Calculated properties

formula	symmetry	functional	computed min. direct gap [eV]
Al3Ga2SeI9	#148	HSE	4.05
Au3AgO6	#1	HSE	2.15